DFT results

## Im-3m tantalum(111)/R-3m barium hexafluoronickelate(IV) (11-20)
r2SCAN+rVV10 with HSE06 band edges results
remark: this method failed a lab check: a barrier's change between two metals on one substrate
electron barrier height: 0.490 eV
hole barrier height: 3.49 eV

## Pm-3n V3Sb(100) on I4/mcm copper dialuminide (101)
r2SCAN+rVV10 results
work of separation W_sep: 3.49 J m-2
smallest cross-interface atomic separation: 2.47 Å
V_CPD: -1.02 eV

## Imm2 Cu2SnTe3(010) on Pnma YCuS2(001)
r2SCAN+rVV10 results
smallest cross-interface atomic separation: 2.31 Å
interface dipole: 0.0315 eV

## F-43m titanium nickel tin (110) grown on F-43m cadmium sulfide (110)
r2SCAN+rVV10 with HSE06 band edges results
VBO (TiNiSn − CdS): 1.54 eV
CBO (TiNiSn − CdS): 0.0245 eV

## interface between NbSb and a-SiO2
r2SCAN with HSE06 band edges results
remark: a learned potential made the glass; doubtful
hole barrier height: 4.80 eV

## HgxMg1−xS (x = 0.6875)/HgxZn1−xS (x = 0.6875), coherently strained to (001)-oriented MgS0.3125Se0.6875
HSE06 + SOC results
CBO (Hg0.6875Zn0.3125S − Hg0.6875Mg0.3125S): -0.146 eV
VBO (Hg0.6875Mg0.3125S − Hg0.6875Zn0.3125S): -0.205 eV
calculated Eg(Hg0.6875Mg0.3125S): 1.33 eV
calculated Eg(Hg0.6875Zn0.3125S): 0.981 eV

## R-3m SrSn2As2(0001) on Pnma yttrium scandate (110)
r2SCAN+rVV10 results
remark: this method failed a lab check: work of separation
work of separation W_sep: 0.463 J m-2

## I41/a SrAu2O4(100) on Pmc21 ScAlN2(100) [wurtzite (11-20)]
r2SCAN+rVV10 results
work of separation W_sep: 2.97 J m-2
smallest cross-interface atomic separation: 1.80 Å
interface dipole: -0.237 eV

## anti-CdI2-structured tantalum hemicarbide (01−12)–cerium(111) interface
r2SCAN+rVV10 results
work of separation W_sep: 3.27 J m-2
work of adhesion Wad (at most 2γ_metal): 2.87 J m-2
contact angle: 0 deg
interfacial separation: 2.11 Å

## Pm-3m lanthanum tristannide (100) on P63mc aluminum nitride (10-10)
r2SCAN+rVV10 results
remark: this method failed a lab check: work of separation
work of separation W_sep: 2.04 J m-2

## F-43m zinc sulfide (110) grown on P42/mnm zinc fluoride (110)
r2SCAN+rVV10 with HSE06 band edges results
VBO (ZnS − ZnF2): 3.09 eV
CBO (ZnS − ZnF2): 0.340 eV

## Ibam Na3AgO2(001) on I4mm BaSrTi2O6(110) [perovskite (100)]
r2SCAN+rVV10 results
work of separation W_sep: 1.93 J m-2
smallest cross-interface atomic separation: 2.01 Å
interface dipole: -4.28 eV

## cadmium selenide/Cd0.3125Mg0.6875S0.8125Se0.0625Te0.125, coherently strained to (001)-oriented InP
HSE06 + SOC results
CBO (Cd0.3125Mg0.6875S0.8125Se0.0625Te0.125 − CdSe): 0.924 eV
VBO (CdSe − Cd0.3125Mg0.6875S0.8125Se0.0625Te0.125): 0.513 eV
calculated Eg(CdSe): 1.30 eV
calculated Eg(Cd0.3125Mg0.6875S0.8125Se0.0625Te0.125): 2.74 eV

## Pnma chrome carbide (001) on Fm-3m nickel disilicide (110)
r2SCAN+rVV10 results
work of separation W_sep: 3.64 J m-2
smallest cross-interface atomic separation: 2.28 Å
V_CPD: 0.0874 eV

## yttrium/silicon(111) contact
r2SCAN with HSE06 band edges results
electron barrier height: 0.0934 eV
hole barrier height: 1.03 eV
observed: Y on Si: Schottky barrier for electrons 0.4 eV (n-type), Schottky barrier for holes 0.7 eV (p-type)

## P63/mmc Zr2N2S(0001) grown on Fm-3m beryllium carbide (111)
r2SCAN+rVV10 with HSE06 band edges results
VBO (Zr2N2S − Be2C): -1.13 eV
CBO (Zr2N2S − Be2C): -1.61 eV